Simulation summary

When the gas-phase protolysis MoO2Br2 + CH3C(O)OH → MoO2(CH3C(O)O)Br + HBr is calculated with PBE0-D3(BJ)//ωB97X-D3(BJ) (remark: the same calculation in ωB97M-V missed its lab check on transition metals' reaction enthalpies), the H(products) − H(reactants) at 298 K is 20.6 kJ/mol.

When the Irᵢ defect in cubic gallium arsenide (charge +2, spin 1/2, about Cs symmetry, nucleus: As with 4 Ga at 2.45 to 2.46 Å, 6.19 Å from the atom with the most spin, mean of 2 alike) is calculated with HSE06 hybrid DFT (remark: the isotropic part lacks core polarization; in a test radical the isotropic part was over 25% off the all-electron value), the ⁷⁵As hyperfine principal component A1 (ordered by increasing magnitude) is 28.2 MHz, the ⁷⁵As principal hyperfine coupling constant of intermediate magnitude is 29.1 MHz and the principal HFCC A(⁷⁵As), greatest in magnitude is 48.3 MHz.

When the band of the antisymmetric C-H stretch of CH3 bonded to three Mo (the lower in wavenumber of 2 such; one mode per cell) at the reacting site after the step NMe2* → NMe* + CH3* (earlier: NMe2 is adsorbed alone) on clean Mo(110) (simulation cell of 1.1 nm²) is calculated with DFT (PBEsol) (remark: the product may have lower forms), the mean bond length ⟨r⟩ of the stretching bonds is 1.137 Å.

When Al on Ti's site in tetragonal SrTiO3 (I4/mcm) (net spin 1 μB at charge 0 and 0 μB at charge -1) is calculated with HSE06 hybrid DFT (remark: one charge is never the lowest (negative U); depends on the cell's size; may include a distortion of the host itself; such energies were too low in their lab check), the vertical emission energy for radiative electron capture at charge state 0 is 1.86 eV and the vertical photoionization energy for hole emission from charge state 0 is 1.49 eV.

We ran r²SCAN on HSE06 geometries on the Mn_Ti defect in rutile (titanium dioxide) (charge +1, spin 2, about C1 symmetry, nucleus: Ti with 6 O at 1.91 to 2.07 Å, 2.92 Å from the atom with the most spin, mean of 2 alike) (remark: not checked against measurements; a lower, rearranged state exists) and found that its e²qQ/h of ⁴⁷Ti is -21.8 MHz.

We ran ωB97M-V/SMD//B3LYP-D4 with no outer waters on aqueous-phase [MoO(H₂PO₄)(OH)₂(H₂O)₂] (distorted octahedral, doublet, ligand bound by 1 phosphoryl O, protonated at phosphoryl O ×2; ligand, in any protonation state: phosphate) and found that its HOMO energy level (E_HOMO) is -9.204 eV, its E_LUMO (possibly a diffuse state) is -0.253 eV, its continuum solvation energy is -206.5 kJ/mol and its molecular electric dipole moment is 15.94 D.

We ran DFT (PBEsol) on Pd at the (11-21)[1-100] symmetric tilt grain boundary in hcp Ru (one solute atom per 0.84 nm²) (remark: only its sign in r2SCAN was checked against measurements) and found that its effect of solute on work of separation, per solute atom, Rice-Wang (positive = cohesion-enhancing, negative = embrittling), ground-state solute site on either fracture surface is -1.10 eV.

We ran LAK on r²SCAN geometries on an In atom (with a share of the trapped electrons; neighbours O at 2.20, 2.21, 2.23, 2.25 and 2.25 Å; nearest metal In at 2.78 Å; 2.31 Å from the defect) at interstitial H (charge -1; as a hydroxyl; nearest metals Zn at 2.2 Å, In at 2.3 Å, In at 2.6 Å, In at 2.8 Å and In at 3.4 Å) in amorphous oxide of In and Zn in the atomic ratio 5:1 (remark: such values missed their lab check, which had only other elements; a learned potential made the glass; it may ionize in a larger cell; metals trap two of the electrons, and in HSE06 such forms are almost never as stable as charge +1) and found that its ¹¹⁵In quadrupole coupling C_Q (eQV_zz/h) is 201 MHz and its quadrupole asymmetry parameter η is 0.17.